Simulation summary

Within r2SCAN+rVV10, trigonal LiNaSbCl6 (P-31c, trigonal) is found to have an in-plane (ab) hole effective mass of 13 m₀. monoclinic GdLi3At6 (C2, monoclinic) was studied in r2SCAN+rVV10, where its hole effective mass along the a axis equals 0.97 m₀, its b-axis hole effective mass equals 1.0 m₀ and its hole effective mass perpendicular to the ab plane equals 1.6 m₀.